Computed values

At the DFT (PBEsol) level, Rb2TiCl4Br2 (I4/mmm) shows a volume of 29 Å³/atom.